Calculated properties

When the extrinsic Frank partial in CdTe [#216] (b = 1/3⟨111⟩, ξ = ⟨110⟩, SF plane (111), best core geometry from the search, dipole configuration under periodic boundary conditions, core spacing 24 Å) is calculated with r²SCAN (remark: not checked against measurements), the d$_{min}$(Cd-Te) at the Te core is 2.69 Å, the largest Cd–Te bond distance at the Te core is 3.06 Å, the shortest Te-Te bond length at the Te core is 2.75 Å and the max. Te-Te bond length, Te core is 2.81 Å.